Calculated properties

formula; space group; theory; result
tetragonal Ir4 Pt5 Rh4; I4/m, No. 87; DFT-r2SCAN; "electron occupation of the 4d subshell per rhodium atom 8.2; EF-referenced center of mass of the occupied Rh 4d partial DOS -3.03 eV; electron occupation of the 5d subshell per iridium atom 7.8; EF-referenced center of mass of the occupied Ir 5d partial DOS -3.83 eV; electron occupation of the 5d subshell per platinum atom 8.9; EF-referenced center of mass of the occupied Pt 5d partial DOS -3.88 eV"
RbCeSe4; P4/nbm; r²SCAN+rVV10; "electron occupation of the 4p subshell per rubidium atom 6.0; band center ε_4p − E_VBM of occupied Rb states -11.56 eV; electron occupation of the 5d subshell per cerium atom 1.9; electron occupation of the 4f subshell per cerium atom 1.2; band center ε_4f − E_VBM of occupied Ce states -0.34 eV; electron occupation of the 4p subshell per selenium atom 4.4"
monoclinic Ca2 Li3 O6 Ta1; C2/m, No. 12; DFT-r2SCAN; "electron occupation of the 5d subshell per tantalum atom 2.4; band center ε_5d − E_VBM of occupied Ta states -3.11 eV; electron occupation of the 2p subshell per oxygen atom 5.2; band center ε_2p − E_VBM of occupied O states -1.57 eV"
tetragonal Ni6 S2 Si1; I4mm, No. 107; DFT-r2SCAN; "electron occupation of the 3d subshell per nickel atom 8.9; EF-referenced center of mass of the occupied Ni 3d partial DOS -2.34 eV; electron occupation of the 3p subshell per silicon atom 3.1; EF-referenced center of mass of the occupied Si 3p partial DOS -5.36 eV; electron occupation of the 3p subshell per sulfur atom 4.6; EF-referenced center of mass of the occupied S 3p partial DOS -5.69 eV"
orthorhombic Ir1 Mn3; Pmmn, No. 59; DFT-r2SCAN; "electron occupation of the 3d subshell per manganese atom 5.6; EF-referenced center of mass of the occupied Mn 3d partial DOS -3.25 eV; electron occupation of the 5d subshell per iridium atom 8.2; EF-referenced center of mass of the occupied Ir 5d partial DOS -3.14 eV"
rhombohedral Ba3 Lu4 O9; R32, No. 155; DFT-r2SCAN; "electron occupation of the 2p subshell per oxygen atom 5.1; band center ε_2p − E_VBM of occupied O states -1.75 eV"
hexagonal Al1 Pt3 Y2; P63/mmc, No. 194; DFT-r2SCAN; "electron occupation of the 4d subshell per yttrium atom 2.1; EF-referenced center of mass of the occupied Y 4d partial DOS -2.97 eV; electron occupation of the 5d subshell per platinum atom 8.9; EF-referenced center of mass of the occupied Pt 5d partial DOS -3.92 eV; electron occupation of the 3p subshell per aluminum atom 2.4; EF-referenced center of mass of the occupied Al 3p partial DOS -3.48 eV"
tetragonal Bi2 Nd1 Ni2; P4/nmm, No. 129; DFT-r2SCAN; "electron occupation of the 5d subshell per neodymium atom 2.3; EF-referenced center of mass of the occupied Nd 5d partial DOS -2.38 eV; electron occupation of the 3d subshell per nickel atom 9.0; EF-referenced center of mass of the occupied Ni 3d partial DOS -1.72 eV; electron occupation of the 6s subshell per bismuth atom 1.7; EF-referenced center of mass of the occupied Bi 6s partial DOS -11.66 eV"
monoclinic Au1 Bi1 Pd4; C2/m, No. 12; DFT-r2SCAN; "electron occupation of the 6p subshell per bismuth atom 3.0; EF-referenced center of mass of the occupied Bi 6p partial DOS -4.48 eV"
triclinic Cu1 Mn3 Ni2 O24 P6; P1, No. 1; r²SCAN+U; "electron occupation of the 3d subshell per copper atom 9.1; band center ε_3d − E_VBM of occupied Cu states -3.25 eV; electron occupation of the 3d subshell per nickel atom 8.2; band center ε_3d − E_VBM of occupied Ni states -3.51 eV; electron occupation of the 3d subshell per manganese atom 4.8; band center ε_3d − E_VBM of occupied Mn states -5.18 eV"
tetragonal Au1 Ga1 La6; I4/mmm, No. 139; DFT-r2SCAN; "electron occupation of the 5d subshell per lanthanum atom 2.3; EF-referenced center of mass of the occupied La 5d partial DOS -1.16 eV; electron occupation of the 4f subshell per lanthanum atom 0.1; EF-referenced center of mass of the occupied La 4f partial DOS -0.83 eV; electron occupation of the 5d subshell per gold atom 9.6; EF-referenced center of mass of the occupied Au 5d partial DOS -4.68 eV"
rhombohedral Cl12 Co1 La7; R-3, No. 148; r²SCAN+rVV10; "electron occupation of the 5d subshell per lanthanum atom 1.8; band center ε_5d − E_VBM of occupied La states -3.10 eV; electron occupation of the 4f subshell per lanthanum atom 0.2; band center ε_4f − E_VBM of occupied La states -3.09 eV; electron occupation of the 3d subshell per cobalt atom 7.7; band center ε_3d − E_VBM of occupied Co states -1.88 eV"
Ta4Co3; P6/mmm; DFT-r2SCAN; "electron occupation of the 5d subshell per tantalum atom 4.1; EF-referenced center of mass of the occupied Ta 5d partial DOS -2.43 eV; electron occupation of the 3d subshell per cobalt atom 7.7; EF-referenced center of mass of the occupied Co 3d partial DOS -2.43 eV"
orthorhombic Au3 Rb2 Tl1; Pmma, No. 51; DFT-r2SCAN; "electron occupation of the 4p subshell per rubidium atom 6.0; EF-referenced center of mass of the occupied Rb 4p partial DOS -12.58 eV; electron occupation of the 5d subshell per gold atom 9.8; EF-referenced center of mass of the occupied Au 5d partial DOS -4.14 eV; electron occupation of the 6s subshell per thallium atom 1.5; EF-referenced center of mass of the occupied Tl 6s partial DOS -6.51 eV"
Ti5Ta2Nb2; P-1; DFT-r2SCAN; "electron occupation of the 3d subshell per titanium atom 2.9; EF-referenced center of mass of the occupied Ti 3d partial DOS -1.23 eV; electron occupation of the 5d subshell per tantalum atom 4.1; EF-referenced center of mass of the occupied Ta 5d partial DOS -1.74 eV; electron occupation of the 4d subshell per niobium atom 4.5; EF-referenced center of mass of the occupied Nb 4d partial DOS -1.61 eV"
Cs3VS4; Pnma; r²SCAN+rVV10; "electron occupation of the 5p subshell per cesium atom 6.0; band center ε_5p − E_VBM of occupied Cs states -7.44 eV; electron occupation of the 3d subshell per vanadium atom 3.7; band center ε_3d − E_VBM of occupied V states -1.90 eV; electron occupation of the 3p subshell per sulfur atom 4.9; band center ε_3p − E_VBM of occupied S states -1.31 eV"